[a collision-limit estimate on ωB97M(2)//PBE0-D3(BJ)] the gas-phase reaction Ir(EtCp)(C2H4)2 → Ir(EtCp)(C2H4) + C2H4 (remark: not checked against measurements): maximum possible log10 k∞ at 200 °C, k∞ in s⁻¹ = -4.5, maximum possible log10 k∞ at 300 °C, k∞ in s⁻¹ = -0.5, maximum possible log10 k∞ at 400 °C, k∞ in s⁻¹ = 2.4
[a collision-limit estimate on r2SCAN-D4//PBE0-D3(BJ)] gas-phase reaction SiH3(NHtBu) → SiH3 + NHtBu (remark: not checked against measurements): maximum possible log10 k∞ at 200 °C, k∞ in s⁻¹ = -22.0, maximum possible log10 k∞ at 300 °C, k∞ in s⁻¹ = -14.8, maximum possible log10 k∞ at 400 °C, k∞ in s⁻¹ = -9.8
[a collision-limit estimate on PBE0-D3(BJ)] the gas-phase reaction La(iPr-amd)3 → La(iPr-amd)2 + iPr-amd, iPr-amd: N,N'-diisopropylacetamidinato (remark: not checked against measurements; the functionals disagree widely): maximum possible log10 k∞ at 200 °C, k∞ in s⁻¹ = -28.6, maximum possible log10 k∞ at 300 °C, k∞ in s⁻¹ = -19.7, maximum possible log10 k∞ at 400 °C, k∞ in s⁻¹ = -13.5
[a collision-limit estimate on CCSD(T)//PBE0-D3(BJ)] the gas-phase reaction Zn(NMe2)(OH) → Zn(NMe2) + OH (remark: not checked against measurements): maximum possible log10 k∞ at 200 °C, k∞ in s⁻¹ = -29.6, maximum possible log10 k∞ at 300 °C, k∞ in s⁻¹ = -21.3, maximum possible log10 k∞ at 400 °C, k∞ in s⁻¹ = -15.5
[a collision-limit estimate on PBE0-D3(BJ)] the gas-phase reaction ZrCl3(NH2) → ZrCl3 + NH2 (remark: not checked against measurements): maximum possible log10 k∞ at 200 °C, k∞ in s⁻¹ = -27.8, maximum possible log10 k∞ at 300 °C, k∞ in s⁻¹ = -20.0, maximum possible log10 k∞ at 400 °C, k∞ in s⁻¹ = -14.6
[a collision-limit estimate on ωB97M-V//PBE0-D3(BJ)] gas-phase reaction GaH2Cl → GaH2 + Cl (remark: not checked against measurements): maximum possible log10 k∞ at 200 °C, k∞ in s⁻¹ = -32.6, maximum possible log10 k∞ at 300 °C, k∞ in s⁻¹ = -24.1, maximum possible log10 k∞ at 400 °C, k∞ in s⁻¹ = -18.1
[a collision-limit estimate on CCSD(T)//PBE0-D3(BJ)] gas-phase reaction Zn(SiMe3)Cl → ZnCl + SiMe3 (remark: not checked against measurements): maximum possible log10 k∞ at 200 °C, k∞ in s⁻¹ = -16.1, maximum possible log10 k∞ at 300 °C, k∞ in s⁻¹ = -10.1, maximum possible log10 k∞ at 400 °C, k∞ in s⁻¹ = -5.9
[a collision-limit estimate on r2SCAN-D4//PBE0-D3(BJ)] gas-phase reaction GeMe2(NH2)2 → GeMe2(NH2) + NH2 (remark: not checked against measurements): maximum possible log10 k∞ at 200 °C, k∞ in s⁻¹ = -18.7, maximum possible log10 k∞ at 300 °C, k∞ in s⁻¹ = -12.2, maximum possible log10 k∞ at 400 °C, k∞ in s⁻¹ = -7.6
[a collision-limit estimate on PBE0-D3(BJ)] gas-phase reaction Zr(MeCp)(NEt2)3 → Zr(MeCp)(NEt2)2 + NEt2 (remark: not checked against measurements): maximum possible log10 k∞ at 200 °C, k∞ in s⁻¹ = -14.6, maximum possible log10 k∞ at 300 °C, k∞ in s⁻¹ = -8.4, maximum possible log10 k∞ at 400 °C, k∞ in s⁻¹ = -4.1
[a collision-limit estimate on ωB97M(2)//PBE0-D3(BJ)] gas-phase reaction ZnCl(NEtMe) → ZnCl + NEtMe (remark: not checked against measurements): maximum possible log10 k∞ at 200 °C, k∞ in s⁻¹ = -13.7, maximum possible log10 k∞ at 300 °C, k∞ in s⁻¹ = -8.1, maximum possible log10 k∞ at 400 °C, k∞ in s⁻¹ = -4.1
[a collision-limit estimate on ωB97M-V//PBE0-D3(BJ)] gas-phase reaction HfCl3(NMe2) → HfCl3 + NMe2 (remark: not checked against measurements): maximum possible log10 k∞ at 200 °C, k∞ in s⁻¹ = -25.0, maximum possible log10 k∞ at 300 °C, k∞ in s⁻¹ = -17.3, maximum possible log10 k∞ at 400 °C, k∞ in s⁻¹ = -12.0
[a collision-limit estimate on r2SCAN-D4//PBE0-D3(BJ)] gas-phase reaction AlMe2(iBu) → AlMe2 + iBu (remark: not checked against measurements): maximum possible log10 k∞ at 200 °C, k∞ in s⁻¹ = -13.8, maximum possible log10 k∞ at 300 °C, k∞ in s⁻¹ = -7.9, maximum possible log10 k∞ at 400 °C, k∞ in s⁻¹ = -3.9